Simulation summary

When ScIr2Ga2 (I4/mmm) is calculated with PBEsol, the volume is 17 A^3/atom.
When MgMoRh2 (P4/mmm) is calculated with PET-OMAD-S (machine-learned potential), the volume is 14 A^3/atom.
When Zr2AlC (R3m) is calculated with PBEsol, the volume is 17 A^3/atom.
When K2RbBiF6 (R3) is calculated with MACE-MPA-0 (machine-learned potential), the volume is 23 A^3/atom.
When ReNi5 (Cmmm) is calculated with MACE-MPA-0 (machine-learned potential), the volume is 12 A^3/atom.
When Cd4Hg2STe5 (P3m1) (-1% biaxial strain in the (0001) plane) is calculated with TM, the volume is 33 A^3/atom.
When RhCu5 (Cmmm) is calculated with HSE12s, the volume is 12 A^3/atom.
We ran PBEsol on HgMg3S2Te2 (P3m1) and found that its volume is 28 A^3/atom.
We ran r²SCAN on Na2ThAs2 (P-3m1) (biaxial ε_∥ = +1.2%, (11-20) plane) and found that its volume is 27 A^3/atom.
We ran LDA on ScAg5 (F-43m) and found that its volume is 17 A^3/atom.
When MgCd5S6 (Cm) (-3.6% biaxial strain in the (010) plane) is calculated with r²SCAN, the volume is 24 A^3/atom.
When Sc2HfCu (P4/mmm) is calculated with PET-OMat-S (machine-learned potential), the volume is 20 A^3/atom.
When Rb2ScInI4Br2 (P-1) is calculated with r²SCAN, the volume is 42 A^3/atom.
When BaSrIn2N2 (Imma) is calculated with PET-OMAD-S (machine-learned potential), the volume is 22 A^3/atom.
We ran HSE06 on AgHg2AlS4 (I-42m) and found that its volume is 24 A^3/atom.
When Bi2Sb4O8Se (P-1) is calculated with MACE-MPA-0 (machine-learned potential), the volume is 21 A^3/atom.